Calculated properties

With r2SCAN+D3(BJ), we obtain for a neutral sulfur monovacancy in mercury(I) sulfate (P2/c, No. 13) (28-atom cell) a calculated widest gap in the density of states around EF of 1.205 eV and a calculated HOMO-LUMO gap of 0.869 eV.
Calculations on a neutral Zr vacancy in HfZr2TiO8 (C2/m) (36-atom cell) with r2SCAN+rVV10 yield a total magnetic moment per cell of 4 μB and a largest atomic spin magnetic moment of 1.064 μB.
With PBEsol, we obtain for a platinum-on-rhodium substitution (site 3 of 3) in LaRh3 (C2/m, No. 12) (1 in 27) a near-Fermi-level density of states (DOS, window half-width ≈ 0.4 eV) of 0.978 states/eV per atom.
With AM05, we obtain for Pb substituting for Fe in FeIr3 (Pm-3m) (1 in 8) a near-Fermi-level density of states (DOS, window half-width ≈ 0.4 eV) of 1.167 states/eV per atom, a near-EF spin polarization of 19.72 %, a total magnetic moment per cell of 19.95 μB and a largest atomic spin magnetic moment of 2.557 μB.